formula	space group	system	method	remark	result
Cd2Ga2O5	R3m	-	r2SCAN	-	length of lattice vector a 3.287 Å; c-axis length 36.52 Å; theoretical density 6.478 g cm⁻³; average distance from each atom to its closest neighbor 2.038 Å; shortest center-to-vertex distance in the O coordination polyhedron 1.898 Å; first-shell O bond distance (max.) 2.208 Å
DyInSe2	R-3m	-	PBEsol	-	length of lattice vector a 4.080 Å; c-axis length 22.36 Å; theoretical density 6.727 g cm⁻³; average distance from each atom to its closest neighbor 2.932 Å
C18H12N2Se2	P-1	-	rVV10	doubtful	length of lattice vector a 3.655 Å
Nb5Cr	Cmmm	-	r2SCAN	-	length of lattice vector a 4.705 Å; unit-cell edge length b 13.33 Å; c-axis length 3.236 Å; theoretical density 8.453 g cm⁻³; average distance from each atom to its closest neighbor 2.683 Å; shortest center-to-vertex distance in the Nb coordination polyhedron 2.631 Å
InGaSTe	Ima2	-	r2SCAN	-	length of lattice vector a 6.813 Å; unit-cell edge length b 7.773 Å; c-axis length 8.518 Å; theoretical density 5.068 g cm⁻³; average distance from each atom to its closest neighbor 2.742 Å
Bi6O8S	R-3	-	r2SCAN	-	length of lattice vector a 6.851 Å; c-axis length 20.41 Å; theoretical density 8.488 g cm⁻³; average distance from each atom to its closest neighbor 2.189 Å
Fe2Co4Si3Ge	Pmm2	-	PBEsol	-	length of lattice vector a 3.730 Å; unit-cell edge length b 4.827 Å; c-axis length 6.507 Å; theoretical density 7.148 g cm⁻³; average distance from each atom to its closest neighbor 2.342 Å; shortest center-to-vertex distance in the Si coordination polyhedron 2.300 Å
Mg7S2Se2Te3	R3m	-0.75% biaxial strain in the (11-20) plane	HSE06	-	length of lattice vector a 4.273 Å; c-axis length 73.54 Å; theoretical density 3.297 g cm⁻³; average distance from each atom to its closest neighbor 2.567 Å; shortest center-to-vertex distance in the Se coordination polyhedron 2.562 Å; first-shell Se bond distance (max.) 2.602 Å